We ran PET-OMat-S (machine-learned potential) on V2WTi (space group Fm-3m) (on the lattice of V2WMo) and found that its longitudinal wave velocity of the polycrystalline aggregate is 4.936 km s⁻¹, its polycrystalline transverse sound velocity is 1.887 km s⁻¹ and its Θ_D (elastic) is 260.9 K.

We ran PBE+rVV10L on SnGeS₂ (space group Pmc2₁) and found that its orientationally averaged effective hole mass (harmonic average) is 0.782 m_0.